## PdNi3Si4 in Amm2, +2% biaxial strain in the (100) plane, other dimensions held
SevenNet-0 (machine-learned potential) results
total energy per atom referenced to zero strain: 11.46 meV per atom
mean in-plane normal stress in the tension-positive convention: 6.929 GPa